* Ba₃CrN₃ [P6₃/m], (101̄1) slab, terminated by Ba over Ba and N: r2SCAN surface relaxation Δz of the outer Ba atoms (relative to the slab center, outward positive) -0.15 angstrom
* Ta₄Co₂C [Fd3̄m], Co_Ta–Ta_Co double antisite, charge: 0: r2SCAN ΔE for site exchange of a nearby atom pair 1.44 eV
* Cu2AlBSe4 [I-4], N on Se's site, in the growth that favours it most: r2SCAN with HSE06 band edges midgap formation energy 2.35 eV
* ordered AgGa₀.₅Al₀.₅Se₂ [I4̄], silicon-for-gallium substitution, under the most favorable growth conditions for the defect: r2SCAN+rVV10 with HSE06 band edges formation energy E_f of the defect with charge +1 for a Fermi level at the top of the valence band -0.36 eV, formation energy E_f of the defect with charge 0 for a Fermi level at the top of the valence band 1.50 eV, formation energy E_f of the defect with charge -1 for a Fermi level at the top of the valence band 3.38 eV
* CsNO₂ [P3₁21], sodium-for-cesium substitution, atomic chemical potentials pinned by the products of host decomposition: r2SCAN with HSE06 band edges formation energy E_f of the defect with charge +1 for a Fermi level at the top of the valence band -0.51 eV, formation energy E_f of the defect with charge 0 for a Fermi level at the top of the valence band 1.05 eV, formation energy E_f of the defect with charge -1 for a Fermi level at the top of the valence band 5.36 eV, formation energy E_f of the defect with charge -2 for a Fermi level at the top of the valence band 10.06 eV
* VMo₂O₆ [P4₂/mnm]: r2SCAN net magnetic moment μ 0.00 μB/atom
* ScPd₂Zn₂ [C2/m], (110) slab, terminated by Sc over Zn: r2SCAN vacuum work function 2.84 eV
* sinoite (Si₂N₂O), complex formed by a carbon-for-nitrogen substitution and a nitrogen antisite on the oxygen site: HSE06 (2+/+) level relative to the valence band maximum 0.20 eV, (2+/+) level's depth below the conduction band minimum 6.41 eV, (+/0) level relative to the valence band maximum 0.85 eV, (+/0) level's depth below the conduction band minimum 5.76 eV, (0/-) level relative to the valence band maximum 2.25 eV, (0/-) level's depth below the conduction band minimum 4.35 eV
* delta-Y₂S₃, (001) slab, terminated by S over Y, from the bulk band edges: HSE06 E_vac − E_VBM 5.81 eV
* Ba₂Bi₂O₂Se₃ [C2/m], (001) slab, terminated by half a plane of Se over Bi, Se and O, from the bulk band edges: r2SCAN+rVV10 conduction band minimum below the vacuum level 3.52 eV
* ordered CdSe₀.₅S₀.₅ [P3m1], fluorine-for-sulfur substitution, under the most favorable growth conditions for the defect: r2SCAN+rVV10 with HSE06 band edges (remark: further charges may be stable) formation energy E_f of the defect with charge +1 for a Fermi level at the top of the valence band -0.20 eV, formation energy E_f of the defect with charge -1 for a Fermi level at the top of the valence band 3.05 eV
* Li2CuO2 [C2/m], (20-1) surface, ending in Li over O: r2SCAN surface relaxation Δz of the outer Li atoms (relative to the slab center, outward positive) -0.16 angstrom
* K₃CaHP₂O₈ [C2/m], (111̄) slab, terminated by half a plane of K over O, from the bulk band edges: r2SCAN conduction band minimum below the vacuum level -0.80 eV
* YScO₃ [P6₃/mmc], (101̄0) slab, terminated by ScO₂ over Y₂O₂, from the bulk band edges: r2SCAN E_vac − E_VBM 5.77 eV
* CaCuF₄ [I4/mcm], (100) slab, terminated by 2 F over CaCu, from the bulk band edges: HSE06 conduction band minimum below the vacuum level 4.25 eV
* BaSi2O5 [C2/c], K on Ba's site, site 8f at 0.16 0.45 0.44, in the growth that favours it most: r2SCAN with HSE06 band edges (remark: further charges may be stable) midgap formation energy 0.00 eV
* GaN, complex formed by a calcium-for-gallium substitution and a nitrogen monovacancy: r2SCAN lowest total energy found for defects 3.23 Å apart minus that of the nearest pair in the +2 charge state 0.89 eV, lowest total energy found for defects 3.73 Å apart minus that of the nearest pair in the +2 charge state 1.22 eV, lowest total energy found for defects 3.74 Å apart minus that of the nearest pair in the +2 charge state 1.29 eV, lowest total energy found for defects 4.54 Å apart minus that of the nearest pair in the +2 charge state 1.28 eV
* monoclinic HfO₂ [P2₁/c], complex formed by a hydrogen interstitial defect and a nitrogen interstitial defect: r2SCAN (remark: H_i–N_i(-2) can rearrange into a lower defect; the host may rearrange around H_i–N_i(-2); H_i–N_i can rearrange into a lower defect; N_i(-3) can rearrange into a lower defect; the host may rearrange around N_i(-3); N_i can rearrange into a lower defect) E_b (energy cost of separating the pair) for Hᵢ• + Nᵢ′′′ -> (Hᵢ–Nᵢ)′′ 1.86 eV
* ScAlCO [P6₃mc], magnesium-for-scandium substitution: r2SCAN with HSE06 band edges number of singly occupied orbitals in the 0 charge state 1, number of singly occupied orbitals in the -1 charge state 0.00
* C14 NbMn₂, dilute-limit Sn incorporation: r2SCAN (remark: it replaces Nb) ΔH_soln (at solute saturation) 0.25 eV, solute-induced volume change 2.9 Å³ per solute atom
* YIn₄Cl₇ [C2/m]: r2SCAN+rVV10 volume 29.4 Å^3/atom
* full-Heusler Co₂FeAl, dilute-limit W incorporation: r2SCAN (remark: it replaces Fe) ΔH_soln (at solute saturation) 0.26 eV, solute-induced volume change 6.7 Å³ per solute atom, magnetic moment m of the solute -0.1 Bohr magnetons
* ScSiTe3 [P-31m], Sb on Te's site: r2SCAN+rVV10 with HSE06 band edges emission FWHM at room temperature for hole capture in charge state -1 0.21 eV
* Sr₂Mn₃As₂O₂ [I4/mmm], (001) slab, terminated by half a plane of Sr over As: r2SCAN vacuum work function 1.51 eV